PBEsol run on NiCoFe₂ (P4/mmm), at 2.5 gigapascals finished: lattice constant a = 2.874 Å, lattice constant c = 15.76 Å, density = 8.773 g/cm³, mean distance to the nearest neighbour = 2.416 Å, shortest distance from Fe to its first shell of neighbours = 2.404 Å, longest distance from Fe to its first shell of neighbours = 2.874 Å
SCAN run on MoTi₄N₅ (C2/m), -3% biaxial strain parallel to (001) finished: density of states within about 0.2 eV of the Fermi level = 0.336 states/eV per atom
PBEsol run on AlRu₂Ti (Fm3̄m), at the lattice parameters of TiNi₂Al finished: density of states within about 0.2 eV of the Fermi level = 0.803 states/eV per atom, mean Fermi velocity = 3.664 10⁵ m/s, Drude plasma energy (mean over directions) = 5.404 eV, resistivity times mean free path, ρλ (mean over directions) = 7.354 10⁻¹⁶ Ω m²
PBE0 run on low quartz (silica) finished: calculated band gap = 8.45 eV [measured: band gap = 9.0 eV (quartz, approximate)]
PBE run on cubic diamond (carbon) finished: Poisson's ratio (Hill average) = 0.074, Vickers hardness (empirical estimate) = 78.07 GPa, longitudinal speed of sound in a polycrystal = 17.93 km/s, transverse speed of sound in a polycrystal = 12.16 km/s, elastic Debye temperature = 2210 K [measured: Poisson's ratio = 0.07 (diamond, 298 K), Vickers hardness = 10000 kgf/mm², or 98.067 GPa (diamond, CVD diamond), longitudinal speed of sound = 18.1 km/s (diamond, 298 K), transverse speed of sound = 12300 m/s, or 12.3 km/s (diamond), Debye temperature = 1860 K (diamond, approximate)]
PBE run on ZrHf₂GeO₈ (Amm2) finished: mean electron effective mass = 0.74 electron masses
PET-OMAD-S (machine-learned potential) run on wurtzite gallium nitride (P6₃mc) finished: bulk modulus = 182 GPa [measured: bulk modulus = 188 GPa (hexagonal)]
PBEsol run on GaCo₃Fe₂ (P4/mmm), -3% biaxial strain parallel to (100) finished: volume = 10.9 Å³ per atom
PBEsol run on GaYO₃ (C2/m) finished: volume = 13.4 Å³ per atom
MEAM (force field) run on CuCo (R3̄m), uniaxially strained by -0.75% along [112̄0] finished: volume = 11.6 Å³ per atom
PBE+D3 run on Hg₂Cd₂S₃Te (P3m1) finished: volume = 28.1 Å³ per atom
LDA run on NbHfB₄ (P6/mmm) finished: density of states within about 0.2 eV of the Fermi level = 0.221 states/eV per atom
GFN1-xTB (tight binding) run on Mo3WSe8 (Pmm2), -0.75% biaxial strain in the (010) plane (remark: doubtful) finished: mean electron effective mass = 0.84 electron masses
PBE0@PBE run on Li₂NaKSe₂ (P4mm), -1% biaxial strain parallel to (001) finished: calculated band gap = 3.72 eV
SevenNet-0 (machine-learned potential) run on HfGeSi2O8 (I-4m2), -1% biaxial strain in the (110) plane finished: volume = 10.3 Å³ per atom
rev-vdW-DF2 run on Ge₄SSe₂Te (Pm) finished: volume = 24.1 Å³ per atom
PBEsol run on Cu₃MgO₄ (Amm2) (remark: doubtful) finished: volume = 11.9 Å³ per atom
HSE06 run on CrLiNaO₄ (Cmcm), +4.5% shear, axes [001] and [100] finished: calculated band gap = 3.96 eV
PBE run on PbAgCoFe (F4̄3m), at 6 gigapascals finished: mean Fermi velocity = 3.520 10⁵ m/s, largest spin moment on one atom = 2.872 μB
rVV10 run on CrNbS4 (P-6m2), -0.5% biaxial strain in the (0001) plane (remark: doubtful) finished: density of states within about 0.2 eV of the Fermi level = 0.472 states/eV per atom, energy relative to the unstrained cell = 0.991 meV/atom, mean in-plane stress, positive in tension = -1.357 GPa
rev-vdW-DF2 run on boron nitride (BN) (Fmm2) finished: density = 2.303 g/cm³, mean distance to the nearest neighbour = 1.449 Å, lattice constant a = 2.512 Å, lattice constant b = 6.558 Å, lattice constant c = 4.344 Å, shortest distance from B to another atom = 1.449 Å [measured: BN (phase not stated): density = 2.27 g/cm³ (ceramic)]
PBE run on WSi₃C₄ (P3m1), +0.75% biaxial strain parallel to (0001) finished: density of states within about 0.4 eV of the Fermi level = 0.195 states/eV per atom, energy relative to the unstrained cell = 1.900 meV/atom, mean in-plane stress, positive in tension = 3.680 GPa
PET-OMat-S+D3(BJ) (machine-learned potential) run on chalcopyrite LiInSe2 (I-42d) finished: formation energy = -0.87 eV per atom
PET-OMAD-S (machine-learned potential) run on ScYN2 (C2) finished: bulk modulus = 172 GPa